First-principles data

| Formula | Space group | Functional | Remark | Mixing energy relative to InAs and InP in the F4̄3m structure [meV/atom] |
|---|---|---|---|---|
| ordered InAs₀.₅P₀.₅ | P4̄m2, No. 115 | HSE06 | doubtful: it includes the strain energy of another functional's geometry | 5.943 |